DFT (r2SCAN) predicts that SrZn2Ge2 (I4/mmm) has a mean Bader basin volume (Sr) of 19.1 Å³, a mean Bader basin volume (Zn) of 18.2 Å³ and a mean Bader basin volume (Ge) of 23.5 Å³.
DFT (r2SCAN) predicts that Sc₆AsSe₃S₂ (C2/m, monoclinic) has a mean Bader charge (Sc) of 1.61 e, a mean Bader charge (As) of -1.89 e, a mean Bader charge (Se) of -1.45 e and a mean Bader charge (S) of -1.72 e.
DFT (r2SCAN) predicts that Na₄MgGe₂S₆ (C2, monoclinic) has a mean Bader basin volume (Na) of 9.5 Å³, a mean Bader basin volume (Mg) of 6.1 Å³, a mean Bader basin volume (Ge) of 14.3 Å³ and a mean Bader basin volume (S) of 34.0 Å³.
DFT (r2SCAN) predicts that CeCr₂Al₂₀ (Fd3̄m, cubic) has a states at the Fermi level per eV per atom of its element (Ce 5d) of 0.52, a states at the Fermi level per eV per atom of its element (Ce 4f) of 2.05, a states at the Fermi level per eV per atom of its element (Cr 3d) of 0.86 and a states at the Fermi level per eV per atom of its element (Al 3p) of 0.21.
DFT (r2SCAN) gives CaMg4Ag2 (P42/mnm) a resistivity times mean free path along worst axis of 15.3 ×10⁻¹⁶ Ω m².
r²SCAN+rVV10 gives CsTl2ScCl6 (R-3) a formation energy of -1.97 eV per atom.
r²SCAN+rVV10 predicts that C13H10IN3O7 (P-1) has an electrons per atom (filled shells, C 2p) of 2.6, a band centre from the valence band top (filled shells, C 2p) of -5.12 eV, an electrons per atom (filled shells, H 1s) of 0.6, a band centre from the valence band top (filled shells, H 1s) of -6.60 eV, an electrons per atom (filled shells, O 2p) of 4.5 and a band centre from the valence band top (filled shells, O 2p) of -3.91 eV.
DFT (r2SCAN) predicts that MgAl₂Te₄ (P4̄2m, tetragonal) has a r2SCAN gap without the coupling of 2.04 eV.
DFT (r2SCAN) gives LaAg₅Al₂ (Immm, orthorhombic) a resistivity times mean free path along worst axis of 16.6 ×10⁻¹⁶ Ω m².
r²SCAN+U+rVV10 gives C₃H₇CoNO₇ (P2₁2₁2₁, orthorhombic) a bulk over shear modulus of 1.39, a longitudinal sound speed of 4.57 km/s, a transverse sound speed of 2.77 km/s, a mean sound speed of 3.06 km/s, a Debye temperature of 424 K and a minimum lattice thermal conductivity of 1.2 W/(m K).
DFT (r2SCAN) gives Ba₁₂PtAu₆ (R3̄, rhombohedral) a formation energy of -0.62 eV per atom.
DFT (r2SCAN) predicts that SrZn2Sn2 (P4/nmm) has a reflectance (450 nm) of 58 %, a reflectance (550 nm) of 57 %, a reflectance (633 nm) of 52 % and a reflectance (650 nm) of 51 %.
r²SCAN+U gives FrNiAsO₄ (R3̄, rhombohedral) an energy above hull of 0.0 meV/atom, a density of 5.81 g/cm³ and a formation energy with spin-orbit coupling of -1.629 eV/atom.
r²SCAN+rVV10 gives Sn(BF₄)I (C2/m, monoclinic) an electrons per atom (filled shells, I 5p) of 5.1, a band centre from the valence band top (filled shells, I 5p) of -1.13 eV, an electrons per atom (filled shells, F 2p) of 5.5 and a band centre from the valence band top (filled shells, F 2p) of -4.86 eV.
r²SCAN+rVV10 gives C₁₈H₁₄N₂O₂S₂ (P2₁/c, monoclinic) a quadrupole coupling size (N) of 3.74 MHz, a highest NQR line (N) of 3.01 MHz, a field gradient Vzz (S) of 16.4 ×10²¹ V/m², a field gradient's asymmetry (S) of 0.82, a quadrupole coupling size (S) of 27.5 MHz and a highest NQR line (S) of 15.2 MHz.
r²SCAN+rVV10 gives BaSrAs₆ (Cm, monoclinic) an interband ε2 (3 eV) of 13 and an interband ε2 (5 eV) of 10.
DFT (r2SCAN) predicts that Sc₄GeS₂ (Cmcm, orthorhombic) has an interband ε2 (0.5 eV) of 53, an interband ε2 (0.75 eV) of 36, an interband ε2 (1 eV) of 22, an interband ε2 (1.25 eV) of 15, an interband ε2 (1.5 eV) of 13 and an interband ε2 (2 eV) of 11.
DFT (r2SCAN) predicts that CaAg5In7 (Imm2) has an electrons per atom (filled shells, Ag 4d) of 9.8, a band centre from the Fermi level (filled shells, Ag 4d) of -5.38 eV, an electrons per atom (filled shells, In 5s) of 1.3, a band centre from the Fermi level (filled shells, In 5s) of -5.54 eV, an electrons per atom (filled shells, In 5p) of 2.3 and a band centre from the Fermi level (filled shells, In 5p) of -3.36 eV.
DFT (r2SCAN) gives UPd2Ge2 (I4/mmm) a mean interband ε2 from 800 to 2500 nm of 33.
r²SCAN+U gives K₂NaPuBr₆ (P2₁/c, monoclinic) a volume of 34.1 Å³ per atom.
DFT (r2SCAN) gives PdAg₄Au (C2/m, monoclinic) an elastic constant (C44) of 50.7 GPa, an elastic constant (C55) of 30.4 GPa, an elastic constant (C66) of 50.7 GPa, an elastic constant (C15) of 16.1 GPa, an elastic constant (C25) of -1.2 GPa and an elastic constant (C35) of -17.4 GPa.
DFT (r2SCAN) gives NiFeN (P4/mmm) an electrons per atom (filled shells, Ni 3d) of 8.8, a band centre from the Fermi level (filled shells, Ni 3d) of -1.91 eV, an electrons per atom (filled shells, Fe 3d) of 6.4, a band centre from the Fermi level (filled shells, Fe 3d) of -3.54 eV, an electrons per atom (filled shells, N 2p) of 4.4 and a band centre from the Fermi level (filled shells, N 2p) of -6.35 eV.
r²SCAN+U gives Cs₂UBr₂F₄ (Immm, orthorhombic) a sizes of spin moments (with spin-orbit coupling, U) of 1.51 μB and a net spin moment (with spin-orbit coupling) of 1.88 μB per formula unit.
DFT (r2SCAN) predicts that BaCaMg (I4mm, tetragonal) has a resistivity times mean free path along worst axis of 34.8 ×10⁻¹⁶ Ω m² and a spin polarisation of current of -1 %.
r²SCAN+U gives MgMnGe₂O₆ (C2/c, monoclinic) a nearest neighbours (Ge–O) of 1.71 Å, a nearest neighbours (Mg–O) of 2.01 Å and a nearest neighbours (Mn–O) of 2.12 Å.
DFT (r2SCAN) predicts that Sr₂Au₉Zn₃ (C222, orthorhombic) has a states at Fermi level with spin-orbit coupling of 0.27 per eV per atom.
r²SCAN+rVV10 gives Sc5MgSb6 (C2/m) a colour CIELAB (L*) of 71, a colour CIELAB (a*) of -1, a colour CIELAB (b*) of -1 and a colour CIELAB (C*) of 1.
r²SCAN+U predicts that Bi₅Fe₂O₁₂ (C2/m, monoclinic) has a sizes of spin moments (with spin-orbit coupling, Fe) of 3.93 μB.
DFT (r2SCAN) gives Pt₄Cu₃Al (I4/mmm, tetragonal) a bulk modulus of 214 GPa.
DFT (r2SCAN) gives BiMgTiO₅ (P2₁/c, monoclinic) a quadrupole coupling size (Mg) of 4.53 MHz, a highest NQR line (Mg) of 1.21 MHz, a field gradient Vzz (Ti) of 4.13 ×10²¹ V/m², a field gradient's asymmetry (Ti) of 0.24, a quadrupole coupling size (Ti) of 24.7 MHz and a highest NQR line (Ti) of 5.25 MHz.
DFT (r2SCAN) gives Y2ZnGa5 (I4mm) a mean interband ε2 from 800 to 2500 nm of 48.
DFT (r2SCAN) gives BaSr3Ca2Mo2O12 (R3m) a field gradient Vzz (Ba) of 1.10 ×10²¹ V/m², a field gradient's asymmetry (Ba) of 0.00, a quadrupole coupling size (Ba) of 6.30 MHz and a highest NQR line (Ba) of 3.15 MHz.